First-principles data

## ZrCu2S3 (C2/m, no. 12), (001) slab, film thickness 12.8 Å
r2SCAN+D3(BJ)-ATM results
calculated direct gap Eg,dir: 0.596 eV

## Ba2ThCu2Se5 (C2/m), (010) surface, 6.3 Å film
hybrid DFT (HSE06) results
calculated direct gap Eg,dir: 1.086 eV

## GaB2P2Sb (P3m1, no. 156), (11-20) slab, film thickness 9.0 Å
hybrid DFT (HSE06) results
calculated direct gap Eg,dir: 1.123 eV

## GaBi3O6 (P21/c, no. 14), (001) slab, film thickness 16.2 Å
DFT (PBEsol) results
calculated direct gap Eg,dir: 2.069 eV

## Sr2CrN3 (P-1), (001) surface, 6.0 Å film
hybrid DFT (HSE06) results
calculated direct gap Eg,dir: 2.502 eV

## Ba2Si3O8 (P21/c), (100) surface, 12.4 Å film
DFT (PBEsol) results
calculated direct gap Eg,dir: 4.062 eV

## Bi2Si2O7 (C2/m, no. 12), (110) slab, film thickness 5.6 Å
hybrid DFT (HSE06) results
calculated direct gap Eg,dir: 3.994 eV

## Bi3Sb3S2Te7 (P1, no. 1), two-dimensional crystal, 1-layer
DFT (LDA) results
calculated direct gap Eg,dir: 1.075 eV

## InIrO4 (P2/c, no. 13)
HISS+SOC results
remark: doubtful
calculated direct gap Eg,dir: 1.988 eV

## NaO (P63/mmc, no. 194)
HISS results
calculated direct gap Eg,dir: 5.019 eV

## MgCs2Br4 (I4/mmm, no. 139), (100) slab, film thickness 10.7 Å
SCAN+rVV10 results
calculated direct gap Eg,dir: 4.423 eV

## K2Se5 (C2/m), (110) surface, 12.3 Å film
HSE12s results
calculated direct gap Eg,dir: 2.136 eV